Computed values

optB88-vdW predicts that SrCu2As2 (space group P-3m1) has a density of states within about 0.2 eV of the Fermi energy of 0.670 states/eV per atom.

rev-vdW-DF2 gives GaBNSb (space group Pmm2) (in the unit cell of AlBNSb) a mean nearest-neighbour distance of 1.791 Å and a Ga-site bond distance averaged over the first neighbor shell of 1.967 Å.

PBE predicts that Mn2SnSi (space group P-6m2) has a calculated electronic band gap of 0.00 eV.

LDA predicts that a free-standing 2D crystal of GeSb2S4 (uniaxial strain of -1.2% in the sheet plane, transverse to the shortest primitive vector) (remark: doubtful: the gap is so narrow that the bands may be crossed or inverted) has a calculated Eg^dir of 0.392 eV.

rev-vdW-DF2 predicts that Ba3ZrTi2O9 (space group Pmm2) (shear strain of +1.12% between the [010] and [100] directions) (remark: doubtful: the cell may not be fully relaxed) has a calculated Eg^dir of 2.531 eV.

PBE gives ErCuNiSi2 (space group I-4m2) a cell volume per atom of 15.4 A^3/atom.

r2SCAN predicts that TaNb2C3 (space group Cm) (on the lattice of TaNb2N3) has a calculated electronic band gap of 0.00 eV.

revPBE gives a free-standing 2D crystal of hafnium nitride iodide a conduction band minimum below the vacuum level of 3.96 eV.

PBE predicts that CsCuCl2 (space group Cmcm) has an E_f of -1.21 eV atom⁻¹.

HSE06@PBE predicts that B3P2Sb (space group Imm2) has a calculated electronic band gap of 1.17 eV.

r2SCAN predicts that LiSbSe2 (space group Pmmm) has a volumetric mass density of 5.213 g/cc and a mean nearest-neighbour distance of 2.762 Å.

r2SCAN gives RuCoNiAl6 (space group Imm2) a density of states within about 0.2 eV of the Fermi energy of 0.531 states/eV per atom.

PBEsol gives LiNi (space group Pm-3m) a volumetric mass density of 5.019 g/cc and an a of 2.790 Å.

PBEsol gives a free-standing 2D crystal of antimony sulfide a mean nearest-neighbour distance of 2.510 Å, a vertical height h between the lowest and highest atoms of 4.956 Å, an a of 3.807 Å, a length of lattice vector b of 10.74 Å and a S-site bond distance averaged over the first neighbor shell of 2.754 Å.

PBE predicts that TaNbC2 (space group R-3m) (+2.4% biaxial strain in the (0001) plane) has a density of states within about 0.2 eV of the Fermi energy of 0.345 states/eV per atom, an average electron speed at the Fermi level of 7.240 10⁵ m/s, a ΔE vs. the undeformed cell of 23.32 meV atom⁻¹ and an average in-plane stress (σxx + σyy)/2 (tensile > 0) of 13.26 GPa.

LDA predicts that Ti2Nb2CN3 (space group Pmmm) ((100) biaxial strain, ε = +2%) (remark: doubtful: the k-mesh, or the interpolation on it, may be too coarse) has a density of states within about 0.2 eV of the Fermi energy of 0.405 states/eV per atom.

LDA predicts that a free-standing 2D crystal of TiVSe2Te2 (under an in-plane biaxial strain of -1%) has a density of states within about 0.2 eV of the Fermi energy of 0.726 states/eV per atom, a spin polarization around the Fermi energy of 24.65 % and a maximum site-projected spin moment of 0.665 μB.

optB88-vdW predicts that rock-salt zirconium mononitride has a density of states within about 0.2 eV of the Fermi energy of 0.339 states/eV per atom and an average electron speed at the Fermi level of 10.11 10⁵ m/s.

r2SCAN gives Ag4CoO3 (space group Cc) a net magnetic moment μ of 0.38 μB per atom.

PET-OMAD-S (machine-learned potential) predicts that HfMoCP (space group P3m1) has a softest optical mode frequency at q = 0 (negative if unstable) of 144.4 cm-1.

PBE predicts that Pb2NbTiO6 (space group P4/mmm) (+3% uniaxial deformation along [110], cell otherwise fixed) has a density of states within about 0.2 eV of the Fermi energy of 0.267 states/eV per atom, a maximum site-projected spin moment of 0.016 μB, a ΔE vs. the undeformed cell of 8.621 meV atom⁻¹ and a σ_uniaxial (tensile > 0) of 7.255 GPa.

PBEsol gives ZnCdGaAl3O8 (space group R3m) ((0001) biaxial strain, ε∥ = +1.5%, ε⊥ = 0) a calculated electronic band gap of 2.69 eV.

PBE predicts that InGaAlN3 (space group Cm) (+2.4% uniaxial deformation along [100], cell otherwise fixed) has a ΔE vs. the undeformed cell of 6.245 meV atom⁻¹ and a σ_uniaxial (tensile > 0) of 6.663 GPa.

PBE predicts that a free-standing 2D crystal of SnBiSbSe4 (remark: doubtful) has an IP of 5.52 eV.